{"formula": "Sr₃As₁₄", "sg": "P2₁/c", "xc": "r2SCAN, of the electrons alone, at long wavelengths", "refractive index": 3.222, "birefringence": 0.277}
{"formula": "VCdNaO₄", "sg": "Cmcm", "xc": "r2SCAN, of the electrons alone, at long wavelengths", "refractive index": 1.905, "birefringence": 0.060}
{"formula": "LuBF₆", "sg": "Pnma", "xc": "r2SCAN, of the electrons alone, at long wavelengths", "refractive index": 1.422, "birefringence": 0.045}
{"formula": "Be₂LiNa₃F₈", "sg": "C2/c", "xc": "r2SCAN, of the electrons alone, at long wavelengths", "refractive index": 1.359, "birefringence": 0.001}